First-principles data

[r2SCAN] InGaZnO4 (IGZO) in #10, F interstitial next to a H interstitial, Ga and Zn ordered in rows, charge 0, C1 symmetry, local vibrational mode: the 3rd highest of 6, a bend or wag of H across its bond to O: harmonic wavenumber ν̃ = 820 cm-1, harmonic mode frequency ω (84-site supercell, Brillouin zone sampled at one point) = 830 cm-1, ω_harm (¹⁶O→¹⁸O, one O at 2.31 Å from defect F) = 820 cm-1
[transition-state theory on r2SCAN+rVV10] OH-terminated amorphous SiO2 (4.1 OH nm⁻²), reaction O-H* + MoF6 → O-MoF5* + HF at a full inhibitor layer of ethanol (bound by EtOH + OH* → C2H5O* + H2O; 3.4 per nm²), less one molecule per cell,, at a gas pressure of 10 Pa, in a 1.45 nm² simulation cell (remark: not checked against measurements; one patch of a glass that a learned potential made; the slab has a lower form; with estimated vibrations): Arrhenius activation energy referenced to the adsorbed state at 400 °C = 0.43 eV, log10(ν / s⁻¹) of the reaction out of the adsorbed state at 400 °C = 10.5, log10 of the rate constant from the adsorbed state in s⁻¹ at 400 °C = 7.3, log10 of the back-reaction rate constant in s⁻¹ at 400 °C = 12.1, log10 γ (γ = reaction probability per collision) at 400 °C = -6.4